{"compound": "LaAl3Si", "space_group": "I4mm", "system": "neutral La monovacancy (VLa), 25-atom cell, from the pure elements", "method": "r2SCAN", "defect formation enthalpy ΔH_f [eV]": 3.22}